First-principles data

RPBE at r2SCAN's lattice run on wurtzite AlN (P63mc), Ca on Al's site next to Si on Al's site, charge +1, C1 symmetry finished: average distance between the defect Si atom and 2 neighboring N atoms = 1.749 Å